Computed values

crystal & system & functional & remark & result \\
\hline
In2O3 in the amorphous phase & O atom (bonded to 4 In; 3.86 Å from the defect) at an O vacancy (charge +2; the missing O was bonded to 3 In; nearest metals In at 2.3 Å, In at 2.3 Å, In at 2.6 Å, In at 3.0 Å and In at 3.5 Å) & LAK on r2SCAN geometries & such values missed their lab check; a learned potential made the glass; includes a lasting rearrangement of the glass & quadrupole coupling C_Q of ¹⁷O -2.62 MHz \\
amorphous In-Zn oxide (In:Zn = 1:5) & O atom (bonded to 1 In and 2 Zn; 3.12 Å from the defect) at an O vacancy holding one H (charge +1; as H on metal; the missing O was bonded to 1 In and 3 Zn; nearest metals In at 2.0 Å, Zn at 2.1 Å, Zn at 2.3 Å, Zn at 3.1 Å and Zn at 3.2 Å) & HSE06 on r2SCAN geometries & such values missed their lab check; a learned potential made the glass & quadrupole coupling C_Q of ¹⁷O 4.40 MHz \\
Ga-Zn-O in the amorphous phase (Ga:Zn at. ratio 5:1) & O atom (bonded to 2 Ga and 1 Zn at 1.83 to 2.02 Å), defect-free, quenched sample 8 & r2SCAN with semicore states & such values missed their lab check; a learned potential made the glass & quadrupole coupling C_Q of ¹⁷O 5.47 MHz \\
amorphous In-Ga oxide (In:Ga = 1:1) & O atom (bonded to 1 In and 2 Ga; to 2 In and 2 Ga without the defect; 2.97 Å from the defect) at an O vacancy (charge +2; the missing O was bonded to 1 In and 3 Ga; nearest metals Ga at 2.2 Å, Ga at 2.3 Å, Ga at 2.3 Å, In at 2.7 Å and Ga at 3.0 Å) & LAK on r2SCAN geometries & such values missed their lab check; a learned potential made the glass & quadrupole coupling C_Q of ¹⁷O 4.43 MHz \\
In-Zn-O in the amorphous phase (In:Zn at. ratio 5:1) & O atom (bonded to 4 In; 3.60 Å from the defect) at an O vacancy with one H 2.8 Å away (charge -1; as H on metal; the missing O was bonded to 3 In; the metals nearest to the vacant site are In at 1.5 Å, In at 1.9 Å, In at 2.3 Å, In at 2.8 Å and In at 3.4 Å) & HSE06 on r2SCAN geometries & such values missed their lab check; a learned potential made the glass; metals trap two of the electrons, and in HSE06 such forms are almost never as stable as charge +1 & quadrupole coupling C_Q of ¹⁷O -2.46 MHz \\
In-Ga-O in the amorphous phase (In:Ga at. ratio 1:5) & O atom (bonded to 3 Ga; 2.35 Å from the defect) at an O vacancy holding one H (charge -1; as H on metal; the missing O was bonded to 1 In and 2 Ga; nearest metals Ga at 1.7 Å, In at 1.8 Å, Ga at 2.2 Å, Ga at 3.2 Å and Ga at 3.3 Å) & LAK on r2SCAN geometries & such values missed their lab check; a learned potential made the glass; metals trap two of the electrons, and in HSE06 such forms are almost never as stable as charge +1 & quadrupole coupling C_Q of ¹⁷O 5.70 MHz \\
amorphous InGaZnO4 of low density (5.24 g/cm³) & O atom (bonded to 1 In and 2 Ga; 3.00 Å from the defect) at an O vacancy with one H 2.1 Å away (charge -1; as H on metal; the missing O was bonded to 2 Ga and 1 Zn; the metals nearest to the vacant site are Ga at 1.4 Å, Ga at 1.4 Å, Zn at 1.9 Å, Ga at 3.8 Å and In at 3.8 Å) & HSE06 on r2SCAN geometries & such values missed their lab check; a learned potential made the glass; metals trap two of the electrons, and in HSE06 such forms are almost never as stable as charge +1 & quadrupole coupling C_Q of ¹⁷O 4.36 MHz \\
Ga-Zn-O in the amorphous phase (Ga:Zn at. ratio 2:1) & O atom (bonded to 2 Ga and 1 Zn; to 1 Ga and 2 Zn without the defect; 3.42 Å from the defect) at interstitial H (charge +1; as a hydroxyl; nearest metals Ga at 2.3 Å, Ga at 2.6 Å, Ga at 2.7 Å, Ga at 3.1 Å and Ga at 3.3 Å) & r²SCAN & such values missed their lab check; a learned potential made the glass; includes a lasting rearrangement of the glass & quadrupole coupling C_Q of ¹⁷O 6.16 MHz; field-gradient asymmetry η 0.42 \\
amorphous 1:4:1 indium-gallium-zinc oxide & O atom (bonded to 2 Ga and 1 Zn at 1.81 to 2.04 Å), defect-free, quenched sample 6 & LAK on r2SCAN geometries & such values missed their lab check; a learned potential made the glass & quadrupole coupling C_Q of ¹⁷O 4.48 MHz \\
amorphous 1:2:1 indium-gallium-zinc oxide & O atom (bonded to 1 In, 2 Ga and 1 Zn; 3.74 Å from the defect) at an O vacancy holding one H (charge +1; as H on metal; the missing O was bonded to 1 In and 2 Zn; nearest metals Zn at 1.9 Å, In at 1.9 Å, Zn at 1.9 Å, Ga at 3.5 Å and Ga at 3.7 Å) & LAK on r2SCAN geometries & such values missed their lab check; a learned potential made the glass; includes a lasting rearrangement of the glass & quadrupole coupling C_Q of ¹⁷O 0.70 MHz \\
amorphous 5:1:6 indium-gallium-zinc oxide & O atom (neighbours Ga at 1.87 Å (which has 4 O), Zn at 2.01 Å (4 O), Zn at 2.01 Å (3 O), Zn at 2.02 Å (4 O); 2.73 Å from the defect) at interstitial H (charge -1; as H on metal; nearest metals Zn at 1.6 Å, In at 2.6 Å, Zn at 2.7 Å, Ga at 3.1 Å and Zn at 3.1 Å) & LAK on r2SCAN geometries & such values missed their lab check; a learned potential made the glass; usually not the lowest form at this charge; includes a lasting rearrangement of the glass & quadrupole coupling C_Q of ¹⁷O -3.11 MHz; field-gradient asymmetry η 0.46 \\
In-Ga-O in the amorphous phase (In:Ga at. ratio 1:2) & O atom (bonded to 1 In and 2 Ga at 1.84 to 2.14 Å), defect-free, quenched sample 4 & r2SCAN with semicore states & such values missed their lab check; a learned potential made the glass & quadrupole coupling C_Q of ¹⁷O 5.25 MHz \\
Ga-Zn-O in the amorphous phase (Ga:Zn at. ratio 1:2) & O atom (bonded to 4 Zn at 1.94 to 2.08 Å), defect-free, quenched sample 3 & LAK on r2SCAN geometries & such values missed their lab check; a learned potential made the glass & quadrupole coupling C_Q of ¹⁷O 2.21 MHz \\
amorphous 2:1:1 indium-gallium-zinc oxide & O atom (bonded to 1 In, 1 Ga and 2 Zn; 2.40 Å from the defect) at an O vacancy holding one H (charge -1; as H on metal; the missing O was bonded to 1 Ga and 2 Zn; nearest metals Zn at 1.6 Å, Ga at 1.6 Å, Zn at 2.6 Å, Zn at 2.7 Å and Zn at 3.4 Å) & r²SCAN & such values missed their lab check; a learned potential made the glass; it may ionize in a larger cell; metals trap two of the electrons, and in HSE06 such forms are almost never as stable as charge +1 & quadrupole coupling C_Q of ¹⁷O -2.68 MHz; field-gradient asymmetry η 0.64 \\
In-Zn-O in the amorphous phase (In:Zn at. ratio 1:3) & O atom (bonded to 2 In and 2 Zn; 2.62 Å from the defect) at an O vacancy with one H 3.0 Å away (charge -1; as H on metal; the missing O was bonded to 1 In and 3 Zn; the metals nearest to the vacant site are Zn at 1.4 Å, Zn at 1.5 Å, In at 2.1 Å, Zn at 2.5 Å and Zn at 3.2 Å) & LAK on r2SCAN geometries & such values missed their lab check; a learned potential made the glass; it may ionize in a larger cell; metals trap two of the electrons, and in HSE06 such forms are almost never as stable as charge +1 & quadrupole coupling C_Q of ¹⁷O 3.57 MHz \\
In-Zn-O in the amorphous phase (In:Zn at. ratio 1:2) & O atom (bonded to 1 In and 3 Zn; 3.09 Å from the defect) at an O vacancy holding two H (charge 0; as two H on metals; the missing O was bonded to 2 In and 2 Zn; nearest metals Zn at 1.9 Å, In at 2.4 Å, Zn at 2.6 Å, In at 2.8 Å and Zn at 3.0 Å) & HSE06 on r2SCAN geometries & such values missed their lab check; a learned potential made the glass & quadrupole coupling C_Q of ¹⁷O -1.18 MHz \\
amorphous 1:3:6 indium-gallium-zinc oxide & O atom (bonded to 1 Ga and 2 Zn; to 1 Ga and 3 Zn without the defect; 3.02 Å from the defect) at an O vacancy holding one H (charge +1; as H on metal; the missing O was bonded to 4 Zn; nearest metals Zn at 2.0 Å, Zn at 2.0 Å, Zn at 2.9 Å, Zn at 2.9 Å and Zn at 3.3 Å) & r²SCAN & such values missed their lab check; a learned potential made the glass & quadrupole coupling C_Q of ¹⁷O 3.42 MHz; field-gradient asymmetry η 0.28 \\
In-Ga-O in the amorphous phase (In:Ga at. ratio 3:1) & O atom (bonded to 3 In and 1 Ga at 1.87 to 2.38 Å), defect-free, quenched sample 5 & LAK on r2SCAN geometries & such values missed their lab check; a learned potential made the glass & quadrupole coupling C_Q of ¹⁷O 2.41 MHz \\
amorphous In-Ga-Zn oxide (In:Ga:Zn = 1:3:2) & O atom (bonded to 1 In and 2 Ga; 3.05 Å from the defect) at interstitial H (charge -1; as a hydroxyl; nearest metals Zn at 2.4 Å, Ga at 2.4 Å, In at 2.7 Å, Zn at 2.8 Å and Zn at 2.8 Å) & r²SCAN & such values missed their lab check; a learned potential made the glass; metals trap two of the electrons, and in HSE06 such forms are almost never as stable as charge +1 & quadrupole coupling C_Q of ¹⁷O 4.52 MHz; field-gradient asymmetry η 0.61 \\
amorphous In-Zn oxide (In:Zn = 1:1) & O atom (bonded to 3 In and 1 Zn at 2.00 to 2.64 Å), defect-free, quenched sample 6 & r2SCAN with semicore states & such values missed their lab check; a learned potential made the glass & quadrupole coupling C_Q of ¹⁷O 1.40 MHz \\
In-Ga-O in the amorphous phase (In:Ga at. ratio 2:1) & O atom (bonded to 2 In and 1 Ga; 1.52 Å from the defect) at an O vacancy holding two H (charge +2; as one H on metal and a hydroxyl; the missing O was bonded to 1 In and 2 Ga; nearest metals Ga at 1.8 Å, Ga at 2.0 Å, In at 2.6 Å, In at 3.3 Å and In at 3.3 Å) & LAK on r2SCAN geometries & such values missed their lab check; a learned potential made the glass; includes a lasting rearrangement of the glass; the sign means little, as η is near 1 & quadrupole coupling C_Q of ¹⁷O -3.73 MHz \\
amorphous 2:1:2 indium-gallium-zinc oxide & O atom (bonded to 2 In and 1 Ga; 3.30 Å from the defect) at an O vacancy with one H 2.3 Å away (charge -1; as H on metal; the missing O was bonded to 2 In and 1 Zn; the metals nearest to the vacant site are In at 1.6 Å, In at 1.8 Å, Zn at 2.3 Å, Zn at 2.8 Å and Zn at 3.3 Å) & LAK on r2SCAN geometries & such values missed their lab check; a learned potential made the glass; metals trap two of the electrons, and in HSE06 such forms are almost never as stable as charge +1 & quadrupole coupling C_Q of ¹⁷O 5.08 MHz \\
amorphous 2:1:3 indium-gallium-zinc oxide & O atom (bonded to 3 In and 1 Ga at 1.94 to 2.52 Å), defect-free, quenched sample 5 & r2SCAN with semicore states & such values missed their lab check; a learned potential made the glass & quadrupole coupling C_Q of ¹⁷O 3.21 MHz \\
amorphous 3:1:2 indium-gallium-zinc oxide & O atom (bonded to 2 In and 1 Ga; 3.63 Å from the defect) at interstitial H (charge -1; as a hydroxyl; nearest metals In at 2.5 Å, In at 2.6 Å, Zn at 2.6 Å, Zn at 2.7 Å and Zn at 2.7 Å) & r²SCAN & such values missed their lab check; a learned potential made the glass; metals trap two of the electrons, and in HSE06 such forms are almost never as stable as charge +1; includes a lasting rearrangement of the glass & quadrupole coupling C_Q of ¹⁷O 4.99 MHz; field-gradient asymmetry η 0.62 \\